[r²SCAN ΔSCF on r²SCAN+rVV10 geometries] bare (100)-oriented silicon surface with asymmetric dimers in a primitive (2×2) pattern, N atom (in C4H13N2Si; bonded to 2 C and Si, and to Si of the surface) of reacted SiH(NMe2)3 (split into C4H13N2Si (on Si) and C2H6N (on Si)), coverage 0.85 per nm² (remark: not checked against measurements; other products may be lower): N 1s core-level shift relative to N bonded to 2 C and Si in gas-phase SiH(NMe2)3 = 1.49 eV, initial-state contribution to ΔEB(N 1s), referenced to the N site with one Si and 2 C neighbors in HSi[N(CH3)2]3(g) = 3.71 eV, final-state (screening) part of the N 1s shift (relative to N bonded to 2 C and Si in gaseous SiH(NMe2)3) = -2.22 eV
[transition-state theory on ωB97M-V//r²SCAN+rVV10] a-HfO2 (6.7 OH/nm²), MoO2Cl2 adsorbed on a full inhibitor layer of acetic acid (bound by AcOH + OH* → C2H3O2* + H2O; 6.7 per nm²), 1.19 nm² cell (remark: not checked against measurements; one patch of a glass that a learned potential made; with estimated vibrations): Arrhenius parameter Ea of molecular desorption at 400 °C = 1.05 eV, decadic logarithm of the molecular desorption rate constant in s⁻¹ at 250 °C = 7.8, decadic logarithm of the molecular desorption rate constant in s⁻¹ at 400 °C = 10.1, decadic logarithm of the molecular desorption rate constant in s⁻¹ at 550 °C = 11.5
[PBEsol on HSE06 geometries] amorphous SiO2 with an amorphous HfO2 overlayer, interstitial H (charge +1; 1.7 Å into the amorphous SiO2 from the interface; nearest its centre are H at 0.0 Å, O at 1.0 Å and Si at 2.3 Å) in a stack (remark: atoms' shifts narrowly missed their lab check; one small model of the interface): change in initial-state O 1s binding energy caused by the defect at one atom 1.0 Å from its centre = 2.40 eV, change in initial-state Si 2p binding energy caused by the defect at one atom 2.3 Å from its centre = 0.91 eV, defect-induced O 1s core-level binding energy shift (initial-state approximation, single atom at 2.3 Å from the defect centre, lower-valued of 2 groups there) = 0.56 eV, defect-induced O 1s XPS binding energy shift in the initial-state approximation for the one atom of the higher-valued of 2 types located 2.3 Å from the center of the defect = 0.62 eV, change in initial-state O 1s binding energy caused by the defect at one atom 2.7 Å from its centre = 0.66 eV, change in initial-state Hf 4f binding energy caused by the defect at one atom 2.8 Å from its centre = 0.64 eV
[ωB97X-D3(BJ)] MoO2I2···SiF2 reactant complex on the gas-phase insertion pathway to MoO2(SiF2I)I, singlet: Mo–I distance (bond broken in the reaction) = 2.55 Å, Mo–I Mayer BO (bond cleaved in the reaction) = 1.24, separation of the molybdenum and silicon atoms between which the reaction forms a bond = 3.14 Å, Mo–Si Mayer BO (bond made in the reaction) = 0.13, separation of the silicon and iodine atoms between which the reaction forms a bond = 4.27 Å, Si–I Mayer BO (bond made in the reaction) = 0.00